compound; symmetry; system; method; remark; conduction band minimum below the vacuum level [eV]
K2HgCl4; C2/m; (010) surface, 4.2 Å film; TASK; -; 2.9
(010)-oriented orthorhombic CuGeNO surface; Pmc21; t_film = 20.2 Å; r²SCAN; -; 4.7
(11-20)-oriented rhombohedral ordered Sn0.4Ge0.6Se0.4Te0.6 surface; R3m; t_film = 6.3 Å; rMS-RPBEl; -; 4.1
(110)-oriented orthorhombic CuScSrTe3 surface; Cmcm; t_film = 12.1 Å; PBEsol; -; 3.8
PS3Zn; -; neutral phosphorus vacancy defect in a sheet, supercell size: 30 atoms; HISS; doubtful; 4.6
(10-10)-oriented rhombohedral Br6Cs2HgSn surface; R-3; t_film = 9.2 Å; HSE06; doubtful: the cells may differ in a second way, such as a distortion that only some of them made, so their differences needn't come from the stated change; 3.4
NiO2; -; nitrogen substituting for oxygen in a sheet, 1 out of 24; HSE06; doubtful; 7.2
Mg2CdTe3; Cc; (010) surface, 20.5 Å film; LDA; -; 4.1
SrCaCu2As2; P-3m1; (11-20) surface, 6.3 Å film; HSE06; -; 3.5
(101)-oriented tetragonal P2SrZn2 surface; I4/mmm; t_film = 11.2 Å; HISS; -; 3.4
(100)-oriented monoclinic Br4K2Sn surface; C2/m; t_film = 6.2 Å; optB88-vdW; -; 2.2
SrCaO2; P4/mmm; (110) surface, 22.3 Å film; r²SCAN+D3(BJ)-ATM; -; 0.7
(100)-oriented orthorhombic F7Lu2Tl surface; Cmmm; t_film = 6.9 Å; r²SCAN; -; 2.3
SbScSe2Te; -; 2D slab; AM05; doubtful; 3.7
triclinic BrF6HgP; P1; 2D slab, 2 monolayers; HSE06+D3; doubtful; 10.0
TaOI2; C2/m; sheet, 2 layers; mTASK; -; 3.6